First-principles data

Within BEEF-vdW on rescaled rev-vdW-DF2 geometries, a single zirconium atom substituted into the ruthenium lattice 0.3 Å beneath the (10-11) face (remark: the same calculation in rev-vdW-DF2 missed its lab check on pure metals) is found to have a substitutional energy of Zr at the Ru site (μ_Zr and μ_Ru from the pure solids) of -1.37 eV and an energy of the impurity at this site relative to the same kind of site 4.4 Å deep (negative means more stable here) of -0.87 eV.
the TiSi(210) slab with one In atom substituted at the Ti site 0.4 Å below its Si/Ti-terminated surface (axes b < c < a) was studied in rev-vdW-DF2 (remark: this method missed its lab check on pure metals), where its substitution energy of In for Ti (In referenced to gas-phase InH3 minus 3/2 H2, Ti to solid Ti) equals -0.53 eV and its energy of the impurity at this site relative to the same kind of site 5.1 Å deep (negative means more stable here) equals -2.48 eV.